First-principles data

Compound & Symmetry & System & Functional & Remark & Surface energy [J/m2] \\
\hline
GeSc$_{2}$Se$_{2}$Te$_{2}$ (100) & Imm2, #44 & 8.3 Å thick film & DFT (PBE) & doubtful: it includes the strain energy of another functional's geometry & 0.17 \\